DFT results

second transition state in the aqueous cleavage of the Si-N bond of Si(OH)3-NH2 (a cluster model of silicon nitride) by H3PO4 with H3O⁺, 3 further explicit waters, etchant at 1 mol/L, its parts already together, associative path; at this point: Si-N breaks and H transfer / ωB97M-V/SMD//B3LYP-D4 / WBI of the Si–N bond to the leaving group: 0.06 / partial charge on the central Si from IAO population analysis: 1.95 e / IAO-derived partial atomic charge on the N being displaced: -0.87 e
the first intermediate in the aqueous cleavage of the Si-N bond of Si(OSiH3)3-NHSiH3 (a cluster model of silicon oxynitride) by F⁻, 3 further explicit waters, etchant at 1 mol/L, associative path; at this point: adduct / ωB97M-V/SMD//B3LYP-D4 / WBI of the Si–N bond to the leaving group: 0.72 / partial charge on the central Si from IAO population analysis: 1.81 e / IAO-derived partial atomic charge on the N being displaced: -1.16 e
the second transition state in the aqueous cleavage of the Si-N bond of SiH(OH)2-NHSiH3 (a cluster model of silicon nitride) by OH⁻, 3 further explicit waters, etchant at 1 mol/L, associative path; at this point: H transfer / ωB97M-V/SMD//B3LYP-D4 / WBI of the Si–N bond to the leaving group: 0.48 / partial charge on the central Si from IAO population analysis: 1.58 e / IAO-derived partial atomic charge on the N being displaced: -1.05 e
first intermediate in the aqueous cleavage of the Si-N bond of Si(NHSiH3)3-NH2 (a cluster model of silicon nitride) by water (helped by acetic acid), 3 further explicit waters, etchant at 1 mol/L, associative path; at this point: adduct / ωB97M-V/SMD//B3LYP-D4 / WBI of the Si–N bond to the leaving group: 0.42 / partial charge on the central Si from IAO population analysis: 1.71 e / IAO-derived partial atomic charge on the N being displaced: -0.76 e / Wiberg bond index of the newly formed Si–O bond: 0.42